{"compound": "Al/Ni-terminated NiAl(110) with one outermost Al atom replaced by Mo", "method": "RPBE on rescaled rev-vdW-DF2 geometries", "remark": "the same calculation in rev-vdW-DF2 missed its lab check on pure metals", "substitution energy (Mo taken from solid Mo, Al returned to solid Al) [eV]": 2.29, "segregation energy (from the like site 4.2 Å deep, negative if this site is favored) [eV]": 0.06}
{"compound": "ruthenium substituted for one silicon atom 4.2 Å beneath the silicon-terminated (011) surface of RhSi with the MnP-type structure", "system": "lattice parameters b < a < c", "method": "r2SCAN+rVV10 on rescaled rev-vdW-DF2 geometries", "remark": "the same calculation in rev-vdW-DF2 missed its lab check on pure metals", "substitution energy (Ru taken from solid Ru, Si returned to solid Si) [eV]": 4.17}
{"compound": "single Pt-for-Cu substitution 1.0 Å under the terminating Al plane of θ-CuAl2(001)", "method": "rev-vdW-DF2", "remark": "this method missed its lab check on pure metals", "substitution energy (Pt taken from solid Pt, Cu returned to solid Cu) [eV]": -2.03, "segregation energy (from the like site 3.5 Å deep, negative if this site is favored) [eV]": -0.21}
{"compound": "Ta in place of one Ti atom 4.7 Å below the Si-terminated C54-TiSi2(111) surface", "system": "axes a < b < c", "method": "RPBE on rescaled rev-vdW-DF2 geometries", "remark": "the same calculation in rev-vdW-DF2 missed its lab check on pure metals; the clean surface is partly reconstructed", "substitution energy (Ta taken from solid Ta, Ti returned to solid Ti) [eV]": 0.24}
{"compound": "substitutional Si at a site 0.3 Å below the Ru(10-11) surface", "method": "r2SCAN+rVV10 on rescaled rev-vdW-DF2 geometries", "remark": "the same calculation in rev-vdW-DF2 missed its lab check on pure metals", "substitution energy (Si taken from solid Si, Ru returned to solid Ru) [eV]": -1.70, "segregation energy (from the like site 4.4 Å deep, negative if this site is favored) [eV]": -1.27}
{"compound": "Al/Sc-terminated Al3Sc(111) with one outermost Al atom replaced by O", "system": "O shifts off the site during geometry optimization", "method": "BEEF-vdW on rescaled rev-vdW-DF2 geometries", "remark": "the same calculation in rev-vdW-DF2 missed its lab check on pure metals; metastable, as a structure with a displaced host atom lies lower", "substitution energy (O taken from gaseous H2O minus H2, Al returned to solid Al) [eV]": -0.41, "segregation energy (from the like site 4.9 Å deep, negative if this site is favored) [eV]": -1.00}
{"compound": "Ir_Co in CoSi2(111) (Si-terminated, site depth 0.7 Å)", "method": "BEEF-vdW on rescaled rev-vdW-DF2 geometries", "remark": "the same calculation in rev-vdW-DF2 missed its lab check on pure metals; the thin clean slab is slightly more stable with its upper planes slid", "substitution energy (Ir taken from solid Ir, Co returned to ferromagnetic solid Co) [eV]": -0.26, "segregation energy (from the like site 3.8 Å deep, negative if this site is favored) [eV]": -0.37}
{"compound": "Ge in place of one Rh atom 5.2 Å below the Rh(110) surface", "method": "BEEF-vdW on rescaled rev-vdW-DF2 geometries", "remark": "the same calculation in rev-vdW-DF2 missed its lab check on pure metals", "substitution energy (Ge taken from solid Ge, Rh returned to solid Rh) [eV]": -0.81}
{"compound": "Al-for-Ti substitution in amorphous TiN", "system": "mean of the per-site values", "method": "r2SCAN", "remark": "not checked against measurements; a learned potential made the glass", "substitution energy (against bulk Al and bulk Ti) [eV]": 1.39}
{"compound": "one Ge atom replacing one Si atom 0.4 Å under the Si-terminated (10-12) face of NbSi2", "method": "BEEF-vdW on rescaled rev-vdW-DF2 geometries", "remark": "the same calculation in rev-vdW-DF2 missed its lab check on pure metals", "substitution energy (Ge taken from solid Ge, Si returned to solid Si) [eV]": -0.21, "segregation energy (from the like site 4.1 Å deep, negative if this site is favored) [eV]": -0.70}
{"compound": "Al-for-Ta substitution in amorphous Ta39Al14N47", "system": "mean of the per-site values", "method": "r2SCAN", "remark": "not checked against measurements; a learned potential made the glass", "substitution energy (against bulk Al and bulk Ta) [eV]": 0.78}
{"compound": "substitutional O at the W site 1.2 Å below the Si-terminated (112) surface of tetragonal WSi2", "system": "O shifts off the site during geometry optimization", "method": "rev-vdW-DF2", "remark": "this method missed its lab check on pure metals; metastable, as the impurity lies lower away from the site", "substitution energy (O taken from gaseous H2O minus H2, W returned to solid W) [eV]": 1.51, "segregation energy (from the like site 5.1 Å deep, negative if this site is favored) [eV]": -1.56}